crystal, system, theory, remark, result
bare TiN(100) slab, "reaction [C2H3O2]* + Hf(NMe2)4 → NMe2* + [C2H3O2]Hf(NMe2)3* (Hf(NMe2)4 = tetrakis(dimethylamido)hafnium) at a full inhibitor layer of acetic acid (bound by AcOH → C2H3O2* + ½ H2; 5.6 per nm²), less one molecule per cell,, 1.78 nm² cell", r2SCAN+rVV10, -, net Bader charge of the reacting Ti atom at the TS 2.00 e; net Bader charge of the reacting O atom at the TS -1.30 e; net Bader charge of the reacting Hf atom at the TS 2.50 e; net Bader charge of the reacting N atom at the TS -1.20 e
bare C54-TiSi2(001), "reaction Ru(tmm)(CO)3 → Ru(tmm)(CO)2* + CO* (Ru(tmm)(CO)3 = tricarbonyl(trimethylenemethane)ruthenium) at a full inhibitor layer of pyridine (bound by pyridine → C5H4N* + H*; 3.8 per nm²), less one molecule per cell,, 1.57 nm² cell", r2SCAN+rVV10, the slab has a lower form, net Bader charge of the reacting Ti atom at the TS 1.33 e; net Bader charge of the reacting Si atom at the TS 0.21 e; net Bader charge of the reacting Ru atom at the TS 0.49 e; net Bader charge of the reacting C atom at the TS -0.21 e
"TiO₂ (rutile, P4₂/mnm, clean (110) surface)", "etch step CF4(g) → CF3 (on 1 O and 1 Ti) + F (on 1 Ti) (CF4 breaking its C-F bond), 1.15 nm² cell", r2SCAN+rVV10, sensitive to the slab's thickness, Bader charge of the reacting Ti at the TS 2.41 e; Bader charge of the reacting O at the TS -1.10 e; Bader charge of the reacting C at the TS 2.61 e; Bader charge of the reacting F at the TS -0.67 e